{"formula": "Ag2SO3", "sg": "P21/c", "case": "hole carriers", "xc": "HSE06 + SOC", "Seebeck coefficient at 600 K (doping 1e+18 per cm³) [μV/K]": 706, "Seebeck coefficient at 600 K (doping 1e+19 per cm³) [μV/K]": 508, "Seebeck coefficient at 600 K (doping 1e+20 per cm³) [μV/K]": 311, "Seebeck coefficient at 600 K (doping 1e+21 per cm³) [μV/K]": 130}
{"formula": "Sn2P2S6", "sg": "P21/c", "case": "electron carriers", "xc": "HSE06 + SOC", "Seebeck coefficient at 600 K (doping 1e+18 per cm³) [μV/K]": -580, "Seebeck coefficient at 600 K (doping 1e+19 per cm³) [μV/K]": -382, "Seebeck coefficient at 600 K (doping 1e+20 per cm³) [μV/K]": -188, "Seebeck coefficient at 600 K (doping 1e+21 per cm³) [μV/K]": -53}
{"formula": "Ca2(CN2)F2", "sg": "P-3m1", "case": "electron carriers", "xc": "HSE06 + SOC", "Seebeck coefficient at 600 K (doping 1e+18 per cm³) [μV/K]": -543, "Seebeck coefficient at 600 K (doping 1e+19 per cm³) [μV/K]": -346, "Seebeck coefficient at 600 K (doping 1e+20 per cm³) [μV/K]": -164, "Seebeck coefficient at 600 K (doping 1e+21 per cm³) [μV/K]": -38}
{"formula": "InGa3O6", "sg": "P-1", "case": "electron carriers", "xc": "r²SCAN + SOC", "Seebeck coefficient at 600 K (doping 1e+18 per cm³) [μV/K]": -405, "Seebeck coefficient at 600 K (doping 1e+19 per cm³) [μV/K]": -215, "Seebeck coefficient at 600 K (doping 1e+20 per cm³) [μV/K]": -71}